Calculated properties

- Tl₃CrSb₃S₈ (R-3m, no. 166): r²SCAN+rVV10 nearest neighbours (Cr–S) 2.46 Å, nearest neighbours (Sb–S) 2.71 Å, nearest neighbours (Tl–S) 3.09 Å
- Ta₂Nb₂C₃ (C2/m, no. 12): r2SCAN nearest neighbours (Ta–C) 2.15 Å, nearest neighbours (Nb–C) 2.17 Å
- Ag₂TiTe₃O₁₂ (C2/m, no. 12): r2SCAN nearest neighbours (Te–O) 1.88 Å, nearest neighbours (Ti–O) 1.93 Å, nearest neighbours (Ag–O) 2.50 Å
- Zr₃Ni₆Zn₂ (Im-3m, no. 229): r2SCAN nearest neighbours (Ni–Zn) 2.42 Å, nearest neighbours (Zr–Ni) 2.63 Å
- Mn₂FeIrP₂ (Pmc2₁, no. 26): r2SCAN nearest neighbours (Fe–P) 2.17 Å, nearest neighbours (Ir–P) 2.33 Å, nearest neighbours (Mn–P) 2.44 Å
- Mg₄Pt₂Ag₃ (C2/m, no. 12): r2SCAN nearest neighbours (Mg–Ag) 2.75 Å, nearest neighbours (Mg–Pt) 2.75 Å, nearest neighbours (Ag–Ag) 2.77 Å
- FePt₅Bi (P4/mmm, no. 123): r2SCAN nearest neighbours (Fe–Pt) 2.73 Å, nearest neighbours (Pt–Pt) 2.73 Å, nearest neighbours (Pt–Bi) 2.84 Å
- copper germanate (Pbam, no. 55): r2SCAN nearest neighbours (Ge–O) 1.74 Å, nearest neighbours (Cu–O) 1.93 Å